DFT results

With vdW-DF, we obtain for a film with its surfaces parallel to the (010) planes of Y2CuTe (≈11-Å-thick layer, indices in the ordered crystal's lattice basis) an electronic density of states near the Fermi level (within about 0.2 eV) of 0.860 states/eV per atom. Calculations on a neutral B-on-Ga antisite (site 1 of 3) in GaBAs2 [P3m1, #156] (48-atom supercell) with HISS+SOC yield a calculated maximum gap around the Fermi energy of 1.155 eV and a calculated energy separation between the highest filled and lowest empty states of 1.155 eV. Calculations on CoFePd3Ni3 [P4mm, #99] with LAK yield a magnetization M of 1.11 μB per atom. Calculations on the (11-20) surface plane of Zr2TaC2N [P3m1, #156] (slab thickness = 4.8 Å) with DFT-r2SCAN yield an electronic density of states near the Fermi level (within about 0.2 eV) of 0.360 states/eV per atom. With MS1, we obtain for CrAu5 [Cmmm, #65] an electronic density of states near the Fermi level (within about 0.4 eV) of 0.387 states/eV per atom and a largest atomic spin magnetic moment of 3.793 μ_B. With DFT-r2SCAN, we obtain for a neutral Ti-on-Ta antisite in TiTaCo2Al4 [P4mm, #99] (32-atom supercell) an electronic density of states near the Fermi level (within about 0.4 eV) of 0.629 states/eV per atom. Calculations on a neutral Y-on-Ag antisite in Y2Pd5Ag [I4/mmm, #139] (32-atom cell, chemical potentials of the pure elements) with PET-OMat-S (machine-learned potential) yield a defect formation enthalpy ΔH_f of 0.65 eV. With DFT-HSE06, we obtain for Sb on the Sn site in Sn2Ge5Si5 [P-4m2, #115] (1 out of 4) a calculated maximum gap around the Fermi energy of 0.805 eV and a calculated energy separation between the highest filled and lowest empty states of 0.000 eV. With DFT-r2SCAN, we obtain for Hg on the In site in AgZnInSe3 [Cm, #8] (1 out of 6) a calculated maximum gap around the Fermi energy of 0.440 eV and a calculated energy separation between the highest filled and lowest empty states of 0.000 eV. With DFT (LDA), we obtain for a sheet of TiSnSe4 [C2/m] (1 layer) a calculated bandgap of 0.00 eV. With DFT-HSE06, we obtain for Mg2Cd2Zn4Te5Se3 [Pm, #6] an average distance from Te to its 4 nearest neighbors of 2.717 angstrom and an average distance from Se to its 4 nearest neighbors of 2.592 angstrom. Calculations on a neutral Fe vacancy in YNb2Fe2 [I4/mmm, #139] (25-atom cell, chemical potentials of the pure elements) with r²SCAN+rVV10 (remark: doubtful) yield a defect formation enthalpy ΔH_f of 1.07 eV. Calculations on the (110) surface plane of TiV2Ru [F-43m, #216] (slab thickness = 8.5 Å) with DFT-r2SCAN yield a work function Φ of 4.53 eV. Calculations on Ge on the Pb site (6-fold site) in shandite-type Pd3Pb2Se2 (1 out of 8) with r²SCAN+SOC yield an electronic density of states near the Fermi level (within about 0.4 eV) of 0.373 states/eV per atom. Calculations on TaCu5 [P4/mmm, #123] with r²SCAN+D3(BJ)-ATM+SOC yield an electronic density of states near the Fermi level (within about 0.2 eV) of 0.499 states/eV per atom. With DFT (LDA), we obtain for Ti2WCo [Cmmm, #65] a magnetization M of 0.00 μB per atom.